Calculated properties

| Crystal | Space group | experiment | Theory | Result |
|---|---|---|---|---|
| MgIn2SnAs4 | I-42m, no. 121 | - | r²SCAN+rVV10 | calculated density 5.03 g/cm³; energy above the convex hull of competing phases 0 meV per atom; cohesive energy per atom 3.23 eV atom⁻¹ |
| Bi2WO6 | Aea2, no. 41 | Bi2WO6 (Pca21): density = 9.5 g/cm³ | DFT (r2SCAN) | calculated density 9.23 g/cm³; energy above the convex hull of competing phases -44 meV per atom; cohesive energy per atom 5.13 eV atom⁻¹ |
| CaZn15O16 | Cm, no. 8 | - | B3LYP | calculated density 5.28 g/cm³; energy above the convex hull of competing phases 13 meV per atom |
| CaSn4Te5 | I4/mmm | - | DFT (r2SCAN) | calculated density 5.87 g/cm³; energy above the convex hull of competing phases 8 meV per atom; cohesive energy per atom 3.22 eV atom⁻¹ |
| Zr2N | I4_1/amd, no. 141 | - | DFT (r2SCAN) | calculated density 6.62 g/cm³; energy above the convex hull of competing phases 5 meV per atom; cohesive energy per atom 6.76 eV atom⁻¹; electronic density of states at the Fermi level N(E_F) 0.41 per eV per atom |
| Sc2NS | R-3m, no. 166 | - | DFT (r2SCAN) | calculated density 3.94 g/cm³; energy above the convex hull of competing phases 44 meV per atom; cohesive energy per atom 6.06 eV atom⁻¹; electronic density of states at the Fermi level N(E_F) 0.36 per eV per atom |
| Nb6RhPd | Pm-3, no. 200 | - | DFT (r2SCAN) | calculated density 9.25 g/cm³; energy above the convex hull of competing phases 13 meV per atom; cohesive energy per atom 6.23 eV atom⁻¹; electronic density of states at the Fermi level N(E_F) 0.82 per eV per atom |
| AgZn2InTe4 | I-42m, no. 121 | - | DFT (r2SCAN) | calculated density 5.74 g/cm³; energy above the convex hull of competing phases 11 meV per atom; cohesive energy per atom 2.62 eV atom⁻¹ |
| Cr | Im-3m, no. 229 | density = 7200 kg/m³ (at STP), cohesive energy = 396.6 kJ/mol (298 K) | DFT (r2SCAN) | calculated density 6.64 g/cm³; energy above the convex hull of competing phases 0 meV per atom; cohesive energy per atom 3.47 eV atom⁻¹; electronic density of states at the Fermi level N(E_F) 0.10 per eV per atom |
| Ti2CuSi4 | Cmcm, no. 63 | - | DFT-PBEsol | calculated density 4.73 g/cm³; energy above the convex hull of competing phases -5 meV per atom; electronic density of states at the Fermi level N(E_F) 0.34 per eV per atom |
| NaSrAu2In2 | Pmn2_1, no. 31 | - | DFT (r2SCAN) | calculated density 8.18 g/cm³; energy above the convex hull of competing phases -8 meV per atom; cohesive energy per atom 3.00 eV atom⁻¹; electronic density of states at the Fermi level N(E_F) 0.40 per eV per atom |
| BaWTeO5F2 | P2_1/c, no. 14 | - | DFT (r2SCAN) | calculated density 6.17 g/cm³; energy above the convex hull of competing phases -13 meV per atom; cohesive energy per atom 5.34 eV atom⁻¹ |